{"formula": "Pb2 Se4 Sn1 Zn1", "sg": "Pm, #6", "xc": "r²SCAN", "volume per atom [Å3/atom]": 32.5}
{"formula": "Ni1 Rh2", "sg": "C2/m, #12", "xc": "optPBE-vdW", "density of states within about 0.2 eV of the Fermi energy [states/eV per atom]": 1.607, "spin polarisation of the electronic states near the Fermi level [%]": -15.46, "maximum local spin moment [μ_B]": 0.539}
{"formula": "Al1 C2 W2 Zr1", "sg": "P63/mmc, #194", "xc": "PET-OMat-S (machine-learned potential)", "incompressibility [GPa]": 217}
{"formula": "InAuSb", "sg": "F-43m", "xc": "HSE", "formation energy per atom [eV per atom]": -0.07}
{"formula": "CsRb2RhO4", "sg": "I-4m2", "xc": "SevenNet-0 (machine-learned potential)", "incompressibility [GPa]": 27}
{"formula": "Al1 Ge1 Sb1", "sg": "P-3m1, #164", "case": "at the lattice parameters of GaGeSb", "xc": "LAK", "density of states within about 0.2 eV of the Fermi energy [states/eV per atom]": 0.050}
{"formula": "TaVPt2", "sg": "P4/mmm", "xc": "GGA-PBEsol", "formation energy per atom [eV per atom]": -0.60}
{"formula": "CrOs3", "sg": "Pmmn", "xc": "MACE-MPA-0 (machine-learned potential)", "formation energy per atom [eV per atom]": -0.02}
{"formula": "Mo1 Pt1 Te4", "sg": "C2/m, #12", "xc": "SCAN", "calculated bandgap energy [eV]": 0.00}
{"formula": "C10H18Br2N4S2Sn", "sg": "P-1, #2", "case": "-2.4% [010] uniaxial strain", "xc": "r2SCAN+D3(BJ)", "remark": "doubtful: the cells may differ in a second way, such as a distortion that only some of them made, so their differences needn't come from the stated change", "electron effective mass [m0]": 3.05}
{"formula": "Sb1 V1 Zr1", "sg": "I4/mmm, #139", "xc": "GGA-PBEsol", "remark": "without LO-TO splitting", "highest optical phonon frequency at Γ [cm-1]": 292}
{"formula": "Mn2Au5", "sg": "C2/m", "case": "spins alternating (010) planes", "xc": "GGA-PBEsol", "net magnetization [μ_B/atom]": 0.00}
{"formula": "Cu4 Fr3 Rb1", "sg": "Pmmm, #47", "xc": "HSE", "formation energy per atom [eV per atom]": 0.47}
{"formula": "Ce1 V2", "sg": "P6/mmm, #191", "case": "at the lattice parameters of LuV2", "xc": "r²SCAN", "calculated bandgap energy [eV]": 0.00}
{"formula": "Al2 Cu1 Ir1", "sg": "Cmme, #67", "xc": "r²SCAN", "volume per atom [Å3/atom]": 13.3}
{"formula": "Co2 Cr1 N1 Pd1", "sg": "P4/mmm, #123", "case": "+1.6% [001] uniaxial strain", "xc": "GGA-PBEsol", "net magnetization [μ_B/atom]": 0.87}